Simulation summary

At the r2SCAN+rVV10 level, SF6 adsorbate on the (010) face of fluorinated β-Ga2O3, 2.9 terminal F/nm² and 8.7 bridging F/nm² (undissociated, 0.73 molecules/nm²) (remark: the surface is metastable, as it has a lower form) shows a shortest interfacial F-Ga bond, adsorbate F to substrate Ga of 2.48 Å and a maximum change in S–F bond length upon adsorption of 0.048 Å.

At the r2SCAN+rVV10 level, the WF6/GaN(10-10) adsorption system with a bare substrate (undissociated, 1.01 molecules/nm²) (remark: partly dissociated, with a bond stretched by over 18%) shows a shortest interfacial F-Ga bond, adsorbate F to substrate Ga of 1.92 Å, a shortest interfacial W-N bond, adsorbate W to substrate N of 1.93 Å and a maximum change in W–F bond length upon adsorption of 0.333 Å.